At the r2SCAN meta-GGA level, Cu2Ni2VW3O16 (P2) (remark: the magnetic order is undecided) shows a largest atomic moment of 1.58 μB, a magnetisation of 0.00 T, a size of the spin polarisation at Fermi level of 0.00 % and a lead of parallel spins over the best other order of -22 meV per magnetic atom.

At the r²SCAN+rVV10 level, CsAl2SbTe2 (P-4m2) shows a magnetic moment of 0.00 μB per atom.

According to RPA, on RPBE's structures, the PdCu3(0001) surface (P6_3/mmc) (sites: 1) has an adsorption energy of H in the RPA of -0.30 eV.

At the a learned potential, on slabs that it relaxed and DFT didn't level, Ti4GeBi2 (I4/mcm) shows a mean surface energy of the equilibrium shape, from slabs that a learned potential relaxed and DFT didn't of 1.33 J/m², a share of the equilibrium shape on its main form of face, from slabs that a learned potential relaxed and DFT didn't of 41 %, a flatness of the equilibrium shape, from slabs that a learned potential relaxed and DFT didn't of 1, an elongation of the equilibrium shape, from slabs that a learned potential relaxed and DFT didn't of 1.16 and a sphericity of the equilibrium shape, from slabs that a learned potential relaxed and DFT didn't of 0.94.

At the r2SCAN meta-GGA level, Sr6CrTi5IrV11O48 (P1) shows a volume of 14.3 Å³ per atom.

At the an optimally tuned hybrid (PBE-based, with a spin-orbit correction) level, Li3Y7Ge2S8 (P1) shows a calculated excess of the least direct gap over the band gap, by the optimally tuned hybrid of 0.01 eV.

At the r²SCANh level, disilver sulfide (P2_12_12_1) shows a magnetic moment of 0.00 μB per atom.

At the r2SCAN meta-GGA level, Th3AsN3 (P4_2/mnm) shows a magnetic moment of 0.00 μB per atom.

According to r²SCAN+rVV10, Mg3Se2S (Immm) has a shear modulus of 51 GPa and a Young's modulus of 124 GPa.

According to HSE06 hybrid DFT, LiSbS2 (Pnma) has a calculated band gap of 2.34 eV.

At the r2SCAN meta-GGA level, La8RuTa7O31N (P1) shows a bulk modulus of 133 GPa.

At the r²SCAN+rVV10 level, MnSn5O12 (Pmmm) shows a magnetic moment of 0.00 μB per atom.